Calculated properties

Crystal & Symmetry & Case & Functional & Remark & Result \\
\hline
reaction Al(CH3)2Cl* → Al(CH3)2* + Cl* on Al-terminated γ-TiAl(110) precovered with 8.8 Cl per nm² & - & simulation cell of 1.37 nm² in the surface plane & harmonic transition-state theory on rev-vdW-DF2 & this method missed its lab check on clean surfaces' barriers; the barrier may be far too high, as the path may not begin at the reactant's lowest pose; the surface itself rearranges; counts from the reactant's rearranged layer; the search may have missed a lower arrangement of the layer; may include a further rebuilding of the surface; the layer is metastable; getting through the layer probably has a higher barrier; may be too fast, as any rise to the separated fragments isn't counted & log10 of the probability of reaction per impinging gas molecule at 300 °C, provided the layer does not block it -14.1 \\
tetragonal SrTiO$_{3}$ & I4/mcm & W-on-Ti substitution ($\mathrm{W_{Ti}}$), defect charge of +2 & r2SCAN & - & q$_{Bader}$(O) averaged over 6 atoms 1.9 Å from the defect center -1.26 e; q$_{Bader}$(Sr) averaged over 6 atoms 3.4 Å from the defect center 1.64 e; q$_{Bader}$(Sr) averaged over 2 atoms 3.5 Å from the defect center 1.64 e; Bader charge of one Ti atom 4.0 Å from the defect center 2.30 e; q$_{Bader}$(O) averaged over 2 atoms 4.3 Å from the defect center -1.29 e; Bader charge of one Ti atom 5.5 Å from the defect center 2.30 e \\
glassy InGaZnO$_{4}$ & - & Ga atom (neighbours O at 1.82, 1.84, 1.85 and 1.90 Å; nearest metal Ga at 3.01 Å; 3.55 Å from the defect) at interstitial H (charge +1; as a hydroxyl; nearest metals Ga at 2.4 Å, In at 2.6 Å, Ga at 2.8 Å, Ga at 2.9 Å and Zn at 3.0 Å) & HSE06 ΔSCF on r2SCAN geometries & not checked against measurements; a learned potential made the glass; includes a lasting rearrangement of the glass; without the cell's charged background, about 0.2 eV higher per unit of positive charge & ΔBE(Ga 2p) relative to the Ga mean in the defect-free film 0.29 eV \\
Ru(dmbd)(CO)3 adsorbed on Ru(0001) precovered with 10.1 H per nm² & - & 1.59 nm² cell, dmbd: 2,3-dimethylbutadiene & rev-vdW-DF2 & this method missed its lab check on clean surfaces; a ligand is bound by another atom than usual; an adsorbed state may be short-lived; the search may have missed a lower arrangement of the layer & adsorption energy difference from the bare surface (positive if weaker) 0.64 eV \\
glassy Ga$_{2}$O$_{3}$ & - & O atom (bonded to 3 Ga; 2.45 Å from the defect) at an O vacancy (charge 0; the missing O was bonded to 3 Ga; nearest metals Ga at 1.5 Å, Ga at 1.6 Å, Ga at 2.5 Å, Ga at 3.3 Å and Ga at 3.3 Å) & r2SCAN & such values missed their lab check; a learned potential made the glass & NQCC C_Q for ¹⁷O 6.28 MHz; asymmetry parameter η of the electric field gradient tensor 0.62 \\
F_O defect in a-Ga-Zn-O (Ga/Zn = 2/1) & - & O site with bonds to Ga (1.82, 1.84 Å) and Zn (1.95 Å) before defect formation, ε$_{F}$ at the CBM, μ = ½E(F$_{2}$) and ½E(O$_{2}$) & HSE06 & a learned potential made the glass; not checked against measurements; one site in one model; includes a lasting rearrangement of the glass & E$_{f}$ (q = +1) -0.25 eV; E$_{f}$ (q = -1) 0.47 eV \\
neutral He atom interacting with a neutral Sn atom in vacuum & - & most stable electronic state found, E = 0 for the dissociated atoms & scalar-relativistic r2SCAN & not checked against measurements & interaction energy at a separation of 0.1 Å 6729.6 eV; interaction energy at a separation of 0.125 Å 4645.3 eV; interaction energy at a separation of 0.15 Å 3383.5 eV; interaction energy at a separation of 0.2 Å 2013.9 eV; interaction energy at a separation of 0.25 Å 1306.0 eV; interaction energy at a separation of 0.3 Å 877.4 eV \\
CHCO(ads) → CH(ads) + CO(ads) on Ir(111) & - & - & rev-vdW-DF2 & this method missed its lab check & reaction barrier measured from the adsorbed reactant 0.41 eV \\